α-cristobalite SiO2(101) terminated by 4.9 non-geminal single silanol groups per nm², reaction O-VO(OiPr)2* → O-VHO(OiPr)* + Me2C=O (β-hydride elimination; following O-H* + VO(OiPr)3 → O-VO(OiPr)2* + iPrOH; the grafted V is bonded to one O of the surface), surface cell area 1.63 nm²
functional: transition-state theory on RPBE//r2SCAN+rVV10
remark: not checked against measurements
log₁₀ of the first-order rate constant for barrier crossing at 100 °C, in s⁻¹: -15.2
log₁₀ of the first-order rate constant for barrier crossing at 200 °C, in s⁻¹: -9.2
log₁₀ of the first-order rate constant for barrier crossing at 300 °C, in s⁻¹: -5.3
log₁₀ of the first-order rate constant for barrier crossing at 400 °C, in s⁻¹: -2.6